Simulation summary

Compound & Case & Method & Remark & ¹⁷O C_Q [MHz] & ηQ \\
\hline
low-density a-InGaZnO4 (ρ = 5.24 g/cm³) & O atom (bonded to 2 Ga and 1 Zn at 1.83 to 2.06 Å), pristine structure from quench run 4 & r²SCAN & such values missed their lab check; a learned potential made the glass & 4.43 & 0.42 \\